Simulation summary

Within r²SCAN, a Zn atom (with a share of the trapped electrons; neighbours O at 1.91, 2.04 and 2.12 Å; nearest metal In at 2.48 Å; 2.24 Å from the defect) at interstitial H (charge -1; as a hydroxyl; nearest metals Zn at 2.2 Å, Zn at 2.4 Å, In at 2.8 Å, Ga at 2.9 Å and Zn at 3.1 Å) in InGaZnO₄ with an amorphous structure (remark: a learned potential made the glass; metals trap two of the electrons, and in HSE06 such forms are almost never as stable as charge +1; includes a lasting rearrangement of the glass) is found to have a gain of s electrons in the atom's sphere (relative to the same atom without the defect) of 0.08.